Simulation summary

r²SCAN run on NaCrS (space group P4/nmm) finished: net magnetic moment = 0.0 μB per atom
r²SCAN run on MnRhSi (space group Ima2) finished: net magnetic moment = 1.3 μB per atom
r²SCAN run on rhombohedral LuAu₃Cl₆ (space group R-3, rhombohedral) finished: net magnetic moment = 0.0 μB per atom
r²SCAN run on cubic MnFeCoNi (space group F-43m, cubic) finished: net magnetic moment = 2.4 μB per atom [observed: MnFeCoNi (fcc, Fm-3m): saturation moment per atom = 0.19 μB (as-cast, not at 0 K)]
vdW-DF-cx run on tetragonal lutetium oxyiodide (space group P4/nmm, tetragonal) finished: net magnetic moment = 0.0 μB per atom
r2SCAN0 run on cubic rubidium chloride (space group Pm-3m, cubic) finished: net magnetic moment = 0.0 μB per atom
r2SCAN+rVV10 run on orthorhombic CePO (space group Cmce, orthorhombic) finished: net magnetic moment = 0.0 μB per atom
r2SCAN+rVV10 run on tetragonal ThI₂Br₂ (space group I4₁md, tetragonal) finished: net magnetic moment = 0.0 μB per atom
r2SCAN+rVV10 run on trigonal Ta₂WCTe₂ (space group P3m1, trigonal) finished: net magnetic moment = 0.0 μB per atom
r2SCAN+U run on CuMn2F6 (space group P-1) finished: net magnetic moment = 1.0 μB per atom
GGA-PBE run on hexagonal FeCoGa (space group P6₃/mmc, hexagonal) finished: net magnetic moment = 1.1 μB per atom
GGA-PBE run on monoclinic AgAsS₂ (space group P2₁, monoclinic) finished: net magnetic moment = 0.0 μB per atom
HSE06 run on Na2RaAs2 (space group I4/mmm) finished: net magnetic moment = 0.0 μB per atom
GGA-PBE run on monoclinic Cr₂TiTe₄ (space group C2/m, monoclinic) finished: net magnetic moment = 1.1 μB per atom
r²SCAN run on YMnSi (space group P4/nmm) finished: net magnetic moment = 0.0 μB per atom
HSEsol run on KZn4P3 (space group R-3m) finished: net magnetic moment = 0.0 μB per atom
r²SCAN run on orthorhombic V₅O₁₂ (space group Imm2, orthorhombic) finished: net magnetic moment = 0.0 μB per atom
r²SCAN run on MgPdSi (space group P4/nmm) finished: net magnetic moment = 0.0 μB per atom
HSEsol run on orthorhombic Rb₂AuAs (space group Cmcm, orthorhombic) finished: net magnetic moment = 0.0 μB per atom
r²SCAN run on orthorhombic barium rhodate (space group Cmcm, orthorhombic) (remark: the magnetic order is undecided) finished: net magnetic moment = 0.2 μB per atom
r²SCAN run on orthorhombic GdAuAl (space group Pnma, orthorhombic) (remark: the magnetic order is undecided) finished: net magnetic moment = 2.5 μB per atom
GGA-PBEsol run on Ca2Fe7Ge5 (space group I4/mmm) finished: net magnetic moment = 0.3 μB per atom
r2SCAN+rVV10 run on rhombohedral KSc₂InS₄ (space group R-3m, rhombohedral) finished: net magnetic moment = 0.0 μB per atom
r2SCAN+U run on cubic NiAcO₃ (space group Pm-3m, cubic) finished: net magnetic moment = 0.2 μB per atom